Formula & Symmetry & Theory & Remark & Formation energy [eV per atom] & experimental value \\
\hline
Na2LiGaI4 & I4/mmm & r2SCAN & - & -1.26 & - \\
trigonal C1 N3 V1 W3 & P3m1, no. 156 & LDA & - & -0.68 & - \\
KCdSbI5Br & P1 & PBEsol+D3(BJ) & doubtful: it includes the strain energy of another functional's geometry & -1.03 & - \\
cubic Co1 Ru1 Ta1 Zn1 & F$\bar{4}$3m, no. 216 & OFR2 & - & -0.30 & - \\
trigonal Hf1 S2 Se2 Sn1 & P$\bar{3}$m1, no. 164 & PET-MAD-S 1.6+D3(BJ) (machine-learned potential) & - & -1.07 & - \\
Cd3SeTe2 & P3m1 & r2SCAN & - & -0.62 & - \\
trigonal Hg1 Mg3 S6 Zn2 & P3m1, no. 156 & r2SCAN+rVV10 & - & -1.21 & - \\
trigonal H6 Ir1 K1 Pb1 & P3m1, no. 156 & LDA & - & -0.34 & - \\
trigonal ordered TaWS$_{3.5}$Se$_{0.5}$ & P3m1, no. 156 & HSE06 & doubtful: it includes the strain energy of another functional's geometry & -0.77 & - \\
rhombohedral Mg1 Pb4 S4 Se1 & R$\bar{3}$m, no. 166 & PBEsol & - & -0.70 & - \\
tetragonal As4 Be1 Mg1 Si2 & I$\bar{4}$, no. 82 & PBEsol+D3 & - & -0.21 & - \\
tetragonal In1 Sc1 Zn2 & P4/mmm, no. 123 & optB86b-vdW & - & -0.31 & - \\
tetragonal Hf2 N3 Ti2 & I4/mmm, no. 139 & r2SCAN & - & -1.66 & - \\
BaYCu2Ge2 & P-3m1 & LDA & - & -0.59 & - \\
trigonal As1 K1 S2 & P$\bar{3}$m1, no. 164 & SCAN & - & -0.68 & - \\
tetragonal SrWO$_4$ & - & LDA & - & -2.96 & formation enthalpy -393 kcal/mol (298 K) \\
tetragonal Ge1 S1 Sc1 & P4/nmm, no. 129 & optB88-vdW & - & -1.33 & - \\
rhombohedral Se3 Te4 Zn7 & R3m, no. 160 & HSE06 & - & -0.70 & - \\
triclinic B1 Mg1 Na1 O3 & P$\bar{1}$, no. 2 & RPA@r2SCAN & - & -2.66 & - \\
hexagonal Ru2 Ta1 & P$\bar{6}$m2, no. 187 & LDA & - & 0.05 & - \\
cubic Ag1 Cu1 & Fd$\bar{3}$m, no. 227 & rSCAN & doubtful: it includes the strain energy of another functional's geometry & 0.14 & - \\
tetragonal ordered Mg$_{0.5}$Zn$_{0.5}$Te & P$\bar{4}$m2, no. 115 & HSE06 & - & -0.82 & - \\
rhombohedral Au2 Hf3 Nb3 & R32, no. 155 & r2SCAN & - & -0.27 & - \\
Ag2CdZrO4 & I-4 & PBEsol & - & -1.37 & - \\